Al2CoCu (space group Fm-3m), neutral Al-on-Cu antisite, 32-atom simulation cell | BEEF-vdW | density of states N(E) averaged over approximately EF ± 0.4 eV: 0.488 states/eV per atom
Au7Ag5 (space group C2/m), Pd substituting for Ag (next to 5 Ag and 7 Au), 1 in 15 | DFT (LDA) | density of states N(E) averaged over approximately EF ± 0.4 eV: 0.270 states/eV per atom
PSSc2 (space group Pmmn) | DFT-r2SCAN | density of states N(E) averaged over approximately EF ± 0.4 eV: 0.359 states/eV per atom
Ta3NbTi2C6 (space group P3m1) | HSEsol | density of states N(E) averaged over approximately EF ± 0.4 eV: 0.274 states/eV per atom
Ir8Mo23Ta (space group I-4m2) | rev-vdW-DF2 | density of states N(E) averaged over approximately EF ± 0.4 eV: 1.057 states/eV per atom
AgCu4PdSn2 (space group Pm), neutral Sn-on-Pd antisite, 32-atom simulation cell | optPBE-vdW | density of states N(E) averaged over approximately EF ± 0.4 eV: 0.280 states/eV per atom
ScZr6N8 (space group Fm-3m), neutral N vacancy (6-fold site), 30-atom cell | MS-PBEl | density of states N(E) averaged over approximately EF ± 0.4 eV: 0.176 states/eV per atom
C5NbSi4 (space group I-4m2), neutral C-on-Si antisite (site 2 of 2), 50-atom simulation cell | DFT-r2SCAN | density of states N(E) averaged over approximately EF ± 0.4 eV: 0.244 states/eV per atom
IrO6Sc2 (space group P42/mnm) | optB86b-vdW | density of states N(E) averaged over approximately EF ± 0.4 eV: 0.613 states/eV per atom
AlCo3Ti2 (space group Cmmm) | DFT-PBEsol | density of states N(E) averaged over approximately EF ± 0.4 eV: 0.780 states/eV per atom | electron spin polarization in an energy window around EF: 19.46 % | largest local magnetic moment (spin contribution): 0.691 Bohr magnetons
La3Cu8Zn (space group P3m1) | HISS | density of states N(E) averaged over approximately EF ± 0.4 eV: 0.448 states/eV per atom
RuRhCoAl3 (space group P4mm) | OFR2 | density of states N(E) averaged over approximately EF ± 0.4 eV: 0.407 states/eV per atom
Ag7In2Ga2Sn (space group Cmmm), Pt substituting for Ag (next to 8 Ag and 4 Sn), 1 in 14 | DFT-HSE06 | density of states N(E) averaged over approximately EF ± 0.4 eV: 0.266 states/eV per atom
WAl5 (space group P6322), Cu substituting for W, 1 in 6 | WC | density of states N(E) averaged over approximately EF ± 0.4 eV: 0.288 states/eV per atom
MoS3TeV (space group P3m1), Fe substitutional on Mo (3-fold site), 1 of 6 replaced | rVV10 | density of states N(E) averaged over approximately EF ± 0.4 eV: 0.457 states/eV per atom | electron spin polarization in an energy window around EF: -15.51 % | net spin magnetisation per cell: 5.844 Bohr magnetons | largest local magnetic moment (spin contribution): 0.885 Bohr magnetons
C4Hf8N3 (space group C2/m) | optB86b-vdW | density of states N(E) averaged over approximately EF ± 0.4 eV: 0.246 states/eV per atom